Simulation summary

HfAl2O5 (amorphous), reaction Hf-O + HBr → Hf-Br + H-O of one molecule with one Hf-O bond, at one 2.96 Å bond picked as typical, with the attacked Hf bonded to 6 O, and the leaving O to 3 Al at angles of 74°, 77° and 136° to the bond, in the product / r²SCAN+rVV10 (remark: a learned potential made the glass; other bonds change too; the molecule falls apart with no barrier; the search may have missed a lower form) / atoms-in-molecules (AIM) charge on the Hf undergoing attack: 2.54 e / net atomic charge of the leaving O from Bader analysis: -1.53 e / Bader charge on the Br atom of the molecule: -0.68 e / AIM charge on the hydrogen atom being transferred: 0.60 e
Hf2Si2O5N2 (amorphous), reaction Hf-O + H2 → Hf-H + H-O of one molecule with one Hf-O bond, at one 2.17 Å bond picked as typical, with the attacked Hf bonded to 6 O and 1 N, and the leaving O to 1 Si and 2 Hf at angles of 98° and 121° to the bond, in the product / r²SCAN+rVV10 (remark: a learned potential made the glass; other bonds change too; the attacked bond doesn't fully break) / atoms-in-molecules (AIM) charge on the Hf undergoing attack: 2.54 e / net atomic charge of the leaving O from Bader analysis: -1.47 e / q_Bader(attacking H of the molecule): -0.56 e / AIM charge on the hydrogen atom being transferred: 0.65 e